Computed values

- Ni₂Al₃ (#164), N in an interstitial position, stablest site, N surrounded by 4 Al atoms, host Ni shifted off lattice sites: DFT-r2SCAN lowest of the three local vibrational mode energies of N (host atoms fixed) 34 meV, second-lowest of the three local vibrational mode energies of N (host atoms fixed) 65 meV, vibrational quantum hν of N in a rigid host (stiffest of three modes) 81 meV
- TiC (#225), diffusion of interstitial N, kick-out ground state N_C, highest-energy saddle point of three-dimensional diffusion, 1 C nearest neighbours: DFT-r2SCAN lower N vibrational frequency ħω normal to the jump path in a rigid host lattice 76 meV, higher N vibrational frequency ħω normal to the jump path in a rigid host lattice 91 meV
- TiSi₂ (#63), diffusion of interstitial N, (010) in-plane diffusion, highest-lying saddle configuration, nitrogen neighboured by 3 Si and 1 Ti: DFT-r2SCAN lower N vibrational frequency ħω normal to the jump path in a rigid host lattice 64 meV, higher N vibrational frequency ħω normal to the jump path in a rigid host lattice 101 meV